DFT (PBEsol) predicts that YScAl<sub>3</sub>N<sub>5</sub> (Cm) has a volume per atom of 10.4 Å³ per atom.
PET-OMAD-S (machine-learned potential) predicts that Al<sub>4</sub>PSbAs<sub>2</sub> (Pm) has a volume per atom of 23.6 Å³ per atom.